DFT results

With HSE06 + spin-orbit coupling, we obtain for Hg0.0625Zn0.125Cd0.8125S0.5Se0.1875Te0.3125/ZnTe on ZnTe(001) a CBM of ZnTe relative to Hg$_{0.0625}$Zn$_{0.125}$Cd$_{0.8125}$S$_{0.5}$Se$_{0.1875}$Te$_{0.3125}$ of 1.19 eV, a VBM of Hg$_{0.0625}$Zn$_{0.125}$Cd$_{0.8125}$S$_{0.5}$Se$_{0.1875}$Te$_{0.3125}$ relative to ZnTe of -0.462 eV, a calculated energy gap of Hg$_{0.0625}$Zn$_{0.125}$Cd$_{0.8125}$S$_{0.5}$Se$_{0.1875}$Te$_{0.3125}$ of 1.26 eV and a calculated energy gap of ZnTe of 1.99 eV.
Calculations on MgSe/CdSe on ZnTe(001) with HSE06 + spin-orbit coupling yield a CBM of CdSe relative to MgSe of -1.28 eV, a VBM of MgSe relative to CdSe of -0.728 eV, a calculated energy gap of MgSe of 3.39 eV and a calculated energy gap of CdSe of 1.38 eV.